Calculated properties

| Formula | Symmetry | Case | Theory | Remark | Result |
|---|---|---|---|---|---|
| α-Si3N4 | P31c | Pt on Si's site, on the 6c site with 4 N neighbours at a mean 1.74 Å | G0W0@r²SCAN + r²SCAN relaxation energies | spin-orbit coupling matters here, and is left out; less sure for a partly filled d or f shell; the host's gap may be too narrow; not converged with the cell's size; not checked against measurements | (2+/1+) double donor level above the valence band 0.60 eV; (1+/0) donor level above the valence band 1.69 eV; (0/1−) acceptor level above the valence band 2.79 eV; (1−/2−) double acceptor level above the valence band 3.97 eV |
| zinc-blende cadmium monosulfide | - | P interstitial (Pᵢ) | HSE06 | a lower state may be missing; this method missed its lab check | (1+/0) donor level above the valence band 1.42 eV; (1+/0) donor level below the conduction band 0.69 eV |
| aluminium arsenide | - | N interstitial (Nᵢ) | G0W0@r²SCAN + r²SCAN relaxation energies | a lower state may be missing; not converged with the cell's size; not checked against measurements | (1+/0) donor level above the valence band 0.44 eV; (0/1−) acceptor level above the valence band 1.34 eV |
| ZnInGaO4 | R3m | Pt on Ga's site | G0W0@r²SCAN + r²SCAN relaxation energies | spin-orbit coupling matters here, and is left out; less sure for a partly filled d or f shell; the host's gap may be too narrow; not converged with the cell's size; not checked against measurements | (0/1−) acceptor level above the valence band 2.36 eV |
| 4H-SiC | P63mc | Hg on Si's site, in its lowest form at each charge | HSE06 | not checked against measurements | (0/1−) acceptor level above the valence band 1.16 eV; pressure derivative of the (0/-1) level position above the valence-band maximum 4 meV/GPa; pressure coefficient of the (0/-1) transition level relative to the conduction band, as depth below the CBM -1 meV/GPa |
| ScAl7N8 | Cm | Ta on Al's site, an ordered alloy, on the 2a site with 4 N neighbours at a mean 1.91 Å | r²SCAN with HSE06 band edges | spin-orbit coupling matters here, and is left out; less sure for a partly filled d or f shell; the host's gap may be too narrow | (2+/1+) double donor level above the valence band 3.36 eV; (2+/1+) double donor level below the conduction band 1.99 eV; (1+/0) donor level above the valence band 3.94 eV; (1+/0) donor level below the conduction band 1.41 eV; (0/1−) acceptor level above the valence band 4.71 eV; (0/1−) acceptor level below the conduction band 0.64 eV |
| added zinc atom in borosilicate glass with B:Si = 4:15 | - | averaged over the lowest-energy site in each cell | r²SCAN | not checked against measurements; the glass is a bond-switching model | (2+/1+) double donor level above the valence band 2.19 eV; (1+/0) donor level above the valence band 2.30 eV |
| interstitial sulfur within the layer of free-standing single-layer 2H-WS₂ | - | - | r²SCAN+rVV10 | the same atoms are lower as another defect; such values missed their lab check | (0/1−) acceptor level above the valence band 2.12 eV; (0/1−) acceptor level below the conduction band -0.15 eV; ε(0/-1) − E_vac -3.83 eV; (1−/2−) double acceptor level above the valence band 2.36 eV; (1−/2−) double acceptor level below the conduction band -0.39 eV; ε(-1/-2) − E_vac -3.59 eV |
| monoclinic zirconium(IV) oxide | - | Ba-for-Zr substitution (Ba_{Zr}) | HSE06 | the host's gap may be too narrow | (1+/0) donor level above the valence band 1.04 eV; (1+/0) donor level below the conduction band 4.22 eV |
| monoclinic HfO2 | P21/c | C on O's site, on the O site with 3 Hf neighbours at a mean 2.08 Å, net spin 0 μB at charge +4 and 1 μB at charge +3, in a metastable form at charge +4 | r²SCAN | it has rearranged away from the named sites; this method missed its lab check | (4+/3+) transition level above the valence band 1.58 eV; (4+/3+) transition level below the conduction band 3.00 eV |
| hexagonal germanium(IV) oxide | - | H–H defect pair (Hᵢ–Hᵢ), ground-state configuration in each charge state | r²SCAN | the pair may not be bound; not checked against measurements | (2+/0) transition level above the valence band 2.65 eV; pressure derivative of the (+2/0) level position above the valence-band maximum 65 meV/GPa; pressure coefficient of the (+2/0) transition level relative to the conduction band, as depth below the CBM -23 meV/GPa |
| ferroelectric lithium metatantalate | R3c | As-for-Li substitution (As_{Li}) | r²SCAN with HSE06 band edges | the host's gap is unsure | (4+/2+) transition level above the valence band 2.92 eV; (4+/2+) transition level below the conduction band 2.51 eV |
| vacancy of As beside a vacancy of As in free-standing monolayer arsenene (buckled honeycomb) | - | - | rev-vdW-DF2 | such values missed their lab check | (1−/2−) double acceptor level above the valence band 2.46 eV; (1−/2−) double acceptor level below the conduction band -0.89 eV; ε(-1/-2) − E_vac -3.03 eV |
| hafnium zirconate | Cmmm | Au-for-Zr substitution (Au_{Zr}) | r²SCAN with HSE06 band edges | spin-orbit coupling matters here, and is left out; less sure for a partly filled d or f shell; the host's gap may be too narrow | (1−/2−) double acceptor level above the valence band 2.79 eV; (1−/2−) double acceptor level below the conduction band 2.50 eV; (2−/3−) triple acceptor level above the valence band 3.28 eV; (2−/3−) triple acceptor level below the conduction band 2.02 eV |
| NO at an tellurium site in freestanding monolayer 2H-MoTe₂ | - | - | rev-vdW-DF2 | such values missed their lab check | (1+/0) donor level above the valence band 0.12 eV; (1+/0) donor level below the conduction band 0.98 eV; ε(+1/0) − E_vac -4.96 eV; (0/1−) acceptor level above the valence band 0.71 eV; (0/1−) acceptor level below the conduction band 0.40 eV; ε(0/-1) − E_vac -4.37 eV |
| In3AlAs4 | P-43m | H on As's site, an ordered alloy | DD-RSH-CAM | spin-orbit coupling matters here, and is left out | (2+/0) transition level above the valence band 0.45 eV; (2+/0) transition level below the conduction band 0.70 eV |